{"compound": "Ni_n cluster (n = 2) on silylated α-cristobalite SiO2(101) (OSiMe3 coverage 2.4 nm⁻², OH coverage 2.4 nm⁻²)", "system": "lowest total energy among the structures sampled, no cluster-surface reaction", "method": "HSE06+D3(BJ)//r2SCAN+rVV10", "remark": "the same calculation in r2SCAN+rVV10 missed its lab check; an atom lies within the surface; rests on an intact structure that is metastable against reacting with the surface", "average binding energy per atom of the supported cluster, free-atom reference (positive = bound) [eV]": 1.49}
{"compound": "amorphous Ga-Zn oxide (Ga:Zn = 1:5)", "system": "O atom (bonded to 1 Ga and 3 Zn; 3.17 Å from the defect) at an O vacancy holding one H (charge +1; as H on metal; the missing O was bonded to 1 Ga and 3 Zn; nearest metals Ga at 1.7 Å, Zn at 2.0 Å, Zn at 2.3 Å, Zn at 2.4 Å and Zn at 3.4 Å)", "method": "HSE06 on r2SCAN geometries", "remark": "such values missed their lab check; a learned potential made the glass", "C_Q(¹⁷O) [MHz]": 3.11}
{"compound": "zinc-blende GaAs", "space_group": "F-43m", "system": "Ag on Ga's site, charge -1, spin 1/2, about C1 symmetry, nucleus: As with 3 Ga at 2.40 to 2.44 Å and 1 Ag at 2.51 Å, 4.06 Å from the atom with the most spin", "method": "PBEsol on HSE06 geometries", "remark": "sensitive to the k-mesh; the isotropic part lacks core polarization; in a test radical the isotropic part was over 25% off the all-electron value", "Fermi contact hyperfine constant of ⁷⁵As [MHz]": 35.3, "⁷⁵As anisotropic hyperfine constant b (A∥ = a + 2b) [MHz]": 27.1}
{"compound": "indium zinc oxide (amorphous, 1 In per 2 Zn)", "system": "O atom (bonded to 1 In and 2 Zn; 3.14 Å from the defect) at an O vacancy (charge 0; the missing O was bonded to 1 In and 2 Zn; nearest metals Zn at 1.6 Å, Zn at 1.6 Å, In at 1.9 Å, Zn at 3.3 Å and Zn at 3.4 Å)", "method": "HSE06 on r2SCAN geometries", "remark": "such values missed their lab check; a learned potential made the glass", "C_Q(¹⁷O) [MHz]": 5.68}
{"compound": "added Ni atom in a-Hf2Si2O5N2", "system": "defect charge +1, energetically preferred site of each cell, arithmetic mean over cells", "method": "DFT (r2SCAN)", "remark": "a learned potential made the glass", "net Bader charge of Ni [e]": 0.72, "spin moment of the whole cell (N↑ − N↓) [μ_B]": 1}
{"compound": "N on O's site near the interface of Al2O3 on Al0.25Ga0.75N(0001)", "system": "2.9 Å into the amorphous Al2O3 from interface 2, the N face, (000-1), of Al0.25Ga0.75N against Al2O3, at a site bonded to 3 Al", "method": "hybrid DFT (HSE06)", "remark": "one site in one model; not converged with the cell's size; its depth differs with its charge; this method missed its lab check; includes rebonding", "configuration-coordinate difference ΔQ between the +2 and 0 charge states [amu^½ Å]": 11.6}
{"compound": "amorphous In-Ga-Zn-O (In:Ga:Zn = 5:1:6)", "system": "Zn atom (with a share of the trapped electrons; neighbours O at 1.92, 2.04 and 2.36 Å; nearest metal Zn at 2.43 Å; 1.55 Å from the defect) at an O vacancy with one H 2.4 Å away (charge -1; as H on metal; the missing O was bonded to 1 In and 2 Zn; the metals nearest to the vacant site are Zn at 1.5 Å, Zn at 1.6 Å, In at 2.4 Å, Zn at 2.8 Å and Zn at 2.9 Å)", "method": "HSE06 ΔSCF on r2SCAN geometries", "remark": "not checked against measurements; a learned potential made the glass; it may ionize in a larger cell; metals trap two of the electrons, and in HSE06 such forms are almost never as stable as charge +1; without the cell's charged background, about 0.2 eV higher per unit of positive charge", "ΔE_B(Zn 2p) with respect to the pristine-film Zn average [eV]": -0.12}
{"compound": "amorphous Ga-Zn oxide (Ga:Zn = 2:1)", "system": "O atom (bonded to 2 Ga and 1 Zn; 2.83 Å from the defect) at interstitial H (charge -1; as H on metal; nearest metals Ga at 1.6 Å, Ga at 2.7 Å, Zn at 2.8 Å, Zn at 3.0 Å and Ga at 3.0 Å)", "method": "DFT (r2SCAN)", "remark": "such values missed their lab check; a learned potential made the glass; usually not the lowest form at this charge; includes a lasting rearrangement of the glass", "C_Q(¹⁷O) [MHz]": 3.60, "quadrupolar asymmetry": 0.55}
{"compound": "NbSi2", "space_group": "P6222", "system": "suspended 0.58 nm diameter [10-10]-oriented nanowire, periodic Nb5Si10 cell of 15 atoms, current parallel to the wire, at 300 K", "method": "DFT (r2SCAN)", "remark": "not checked against measurements; partly reconstructed from the ideal cut", "conductance in the ballistic limit [G₀]": 0.986, "ballistic Landauer conductance per cross-sectional area G/A [×10¹⁵ S/m²]": 0.289, "Sharvin conductance per unit area relative to the bulk value": 0.841, "CRTA conductivity divided by the bulk value at identical τ": 0.435}
{"compound": "zinc-blende GeSi", "space_group": "F-43m", "system": "Sc on Si's site", "method": "DFT (r2SCAN)", "remark": "this charge state isn't settled", "Bader charge of the Sc atom in charge state 0 [e]": 1.50, "Bader charge of the Sc atom in charge state -1 [e]": 1.52}
{"compound": "the reaction Al(C2H5)(dmap)* → Al(C2H5)* + dmap* on Al-terminated NiAl(100)", "system": "dmap: 1-dimethylamino-2-propoxide", "method": "r2SCAN+rVV10//rev-vdW-DF2", "remark": "the same calculation in rev-vdW-DF2 missed its lab check", "E_TS − E_IS, with the adsorbed reactant as initial state [eV]": 0.55}
{"compound": "amorphous In-Ga-Zn-O (In:Ga:Zn = 1:3:2)", "system": "O atom (bonded to 1 In and 2 Ga; 3.78 Å from the defect) at interstitial H (charge +1; as a hydroxyl; nearest metals Zn at 2.5 Å, Zn at 2.5 Å, In at 2.6 Å, In at 2.7 Å and In at 2.8 Å)", "method": "DFT (r2SCAN)", "remark": "not checked against measurements; a learned potential made the glass; without the cell's charged background, about 0.2 eV higher per unit of positive charge; with the core hole its sign may differ", "ΔE_B(O 1s, initial state) with respect to the pristine-film O average [eV]": -0.08, "initial-state ΔBE(O 1s) vs. the same atom without the defect [eV]": 0.17}